We ran HSE06+D3(BJ)//r2SCAN+rVV10 on a 2-atom In cluster on monolayer 1T-SnS2 (lowest form found, unreacted with the surface) (remark: the same calculation in r2SCAN+rVV10 missed its lab check; the program warned about an electronic state) and found that its energy gain per atom on clustering of isolated adatoms (positive if clustering is favorable) is -0.12 eV, its binding energy of one atom to the rest of the adsorbed cluster, relative to an isolated adatom (positive if bound) is -0.24 eV and its mean adsorption energy per atom relative to free atoms (positive = exothermic) is 2.22 eV. When the aqueous conversion of [Te(C3H3O4)(OH)3] (seesaw, singlet, ligand bound by 1 carboxyl O, protonated at carboxyl O) to [Te(C3H3O4)(OH)3(H2O)] (square pyramidal, singlet, ligand bound by 1 carboxyl O, protonated at carboxyl O) (balanced by liquid water; ligand, in any protonation state: malonate) is calculated with r2SCAN-D4/SMD//B3LYP-D4 with no outer waters (remark: not checked against measurements), the standard free energy change ΔG° at 25 °C is 17.1 kJ mol⁻¹.